DFT results

Co5Sc in F-43m, no. 216 by r2SCAN -> log moment slope with log volume 0.64, hydrostatic bulk modulus 164 GPa
CrNi2Te3 in P2_1/m, no. 11 by r2SCAN+rVV10 -> log moment slope with log volume 0.80, hydrostatic bulk modulus 31.0 GPa
MnAlF5 in C2/c by r2SCAN+U -> log moment slope with log volume 0.01, hydrostatic bulk modulus 74.5 GPa
Mn4GeS8 in R-3m, no. 166 by r2SCAN -> log moment slope with log volume 0.39, hydrostatic bulk modulus 44.9 GPa
Pd7V3 in C2/m, no. 12 by r2SCAN -> log moment slope with log volume 1.33, hydrostatic bulk modulus 175 GPa
AlGd2Ge6 in C2/m, no. 12 by r2SCAN -> log moment slope with log volume 0.05, hydrostatic bulk modulus 80.5 GPa
IrFe3 in P4/mmm, no. 123 by r2SCAN -> log moment slope with log volume 0.42, hydrostatic bulk modulus 218 GPa
Ir4Rh2RuFe in P4/mmm, no. 123 by r2SCAN -> log moment slope with log volume 0.99, hydrostatic bulk modulus 310 GPa
MnTi3N in Cmcm, no. 63 by r2SCAN -> log moment slope with log volume 1.12, hydrostatic bulk modulus 132 GPa
Ga9Mn2Ba in P6/mmm, no. 191 by r2SCAN -> log moment slope with log volume 1.64, hydrostatic bulk modulus 59.1 GPa
ZnCrY2As2O2 in P-4m2, no. 115 by r2SCAN -> log moment slope with log volume 0.14, hydrostatic bulk modulus 82.4 GPa
ZrY3S6 in R-3, no. 148 by r2SCAN -> log moment slope with log volume 0.28, hydrostatic bulk modulus 70.7 GPa
Rh5MnMg4 in P4/mmm, no. 123 by r2SCAN -> log moment slope with log volume 0.55, hydrostatic bulk modulus 135 GPa
V2AlSe4 in Fd-3m, no. 227 by r2SCAN -> log moment slope with log volume 0.32, hydrostatic bulk modulus 80.3 GPa
HfCrAgSe4 in Imma, no. 74 by r2SCAN -> log moment slope with log volume 0.53, hydrostatic bulk modulus 68.8 GPa
IrFe3Sc2 in R-3m, no. 166 by r2SCAN -> log moment slope with log volume 0.86, hydrostatic bulk modulus 144 GPa
InCoMn2C in P4/mmm, no. 123 by r2SCAN -> log moment slope with log volume 0.68, hydrostatic bulk modulus 147 GPa
RuMn2Cr in Fm-3m, no. 225 by r2SCAN -> log moment slope with log volume 0.74, hydrostatic bulk modulus 143 GPa
Ta2La2O5Se2 in I4/mmm, no. 139 by r2SCAN -> log moment slope with log volume 1.35, hydrostatic bulk modulus 103 GPa
NiFeLaSi2 in I-4m2, no. 119 by r2SCAN -> log moment slope with log volume 1.08, hydrostatic bulk modulus 110 GPa
ScMnGa2 in Cmcm by r2SCAN -> log moment slope with log volume 0.74, hydrostatic bulk modulus 89.4 GPa
Ga2In2Au4Ba3 in P-3m1, no. 164 by r2SCAN -> log moment slope with log volume 1.98, hydrostatic bulk modulus 44.4 GPa
AgBa5 in C2/m, no. 12 by r2SCAN -> log moment slope with log volume 0.29, hydrostatic bulk modulus 10.6 GPa
V4MnRu in Cmmm by r2SCAN -> log moment slope with log volume 7.75, hydrostatic bulk modulus 155 GPa